Calculated properties

r2SCAN predicts that Nb₂BiN₆ in C2/m, monoclinic has a mean density of states in a window of roughly ±0.2 eV centred on E_F of 0.871 states/eV per atom.

PBEsol gives Mg₄Rh₂IrAu in R3̄m, rhombohedral a mean density of states in a window of roughly ±0.2 eV centred on E_F of 0.382 states/eV per atom.